- Mg2CuGe [P21/m]: r²SCAN resistivity–mean free path product along the worst axis 28.6 ×10⁻¹⁶ Ω m²